First-principles data

With DFT (PBEsol), we obtain for the (021) surface of Sc3P in Cmcm a work function of 3.19 eV.